Simulation summary

| formula | case | method | remark | core-level O 1s binding energy (from the vacuum level of the adsorbate-free surface, calibrated to one measured line) [eV] | core-level O 1s binding-energy shift (relative to the substrate's own line) [eV] |
|---|---|---|---|---|---|
| α-cristobalite SiO2(101) with 4.9 Q³ silanols/nm² | surface O atom (bonded to H and Si, and to Hf of the adsorbate; 0.1 Å above the adsorbate-free surface's top heavy atom) beside the adsorbed product of the step O-H* + Hf(NEtMe)4 → O-Hf(NEtMe)3* + HNEtMe, at a coverage of 0.61/nm² | PBEsol ΔSCF on r2SCAN+rVV10 geometries | its lab check passed, but had no case like this; the product may have lower forms | 538.81 | 0.87 |